Simulation summary

bilayer of HfSSe (S-Hf-Se from the bottom) on HfSSe (Se-Hf-S from the bottom) in AcB CbA stacking, sites lettered from the bottom, anions in capitals | optB86b-vdW (remark: not checked against measurements) | valence band edge E$_v$ relative to the vacuum above the top surface: -5.845 eV | conduction band edge with respect to the vacuum level above the slab: -5.317 eV
a parallel bilayer of GaSe-type AlS on PtS2 in AbC AbbA stacking, sites lettered from the bottom, anions in capitals, strained to a common lattice | rev-vdW-DF2 with spin-orbit coupling (remark: not checked against measurements) | VB maximum position w.r.t. the vacuum above the slab (at 0.30 of the Γ→K segment): -5.946 eV | layer 1 contribution to the VBM (layers counted from the bottom): 72 % | layer 2 contribution to the VBM (layers counted from the bottom): 28 % | CBM energy vs. the upper vacuum level (at 0.46 of Γ→M): -4.511 eV | wavefunction weight on layer 1 from the bottom at the conduction band edge E$_c$: 97 % | wavefunction weight on layer 2 from the bottom at the conduction band edge E$_c$: 3 %
AcBbA BcCaB-stacked bilayer In$_2$S$_3$ (α-In$_2$Se$_3$ structure) with the tetrahedral sides facing each other, under a vertical pressure of 2 GPa, sites lettered from the bottom, anions in capitals | HSE06 on r2SCAN+rVV10 geometries (remark: not checked against measurements; a layer's own planes slip at some shifts, so it may keep its form only by symmetry) | valence band maximum at 0.29 of the way from Γ to M relative to the upper vacuum level: -7.741 eV | layer 1 contribution to the VBM (layers counted from the bottom): 100 % | layer 2 contribution to the VBM (layers counted from the bottom): 0.00 % | zone-center conduction-band minimum (CBM) measured from the upper-surface vacuum level: -5.891 eV | wavefunction weight on layer 1 from the bottom at the conduction band edge E$_c$: 46 % | wavefunction weight on layer 2 from the bottom at the conduction band edge E$_c$: 54 %
a CuInP2S6-type monolayer of CuBiP2S6, relaxed from a polar start, dipole pointing up | LDA (remark: not checked against measurements; another form is lower than the polar one) | valence band edge E$_v$ relative to the vacuum above the top surface: -6.018 eV | conduction band edge with respect to the vacuum level above the slab: -4.006 eV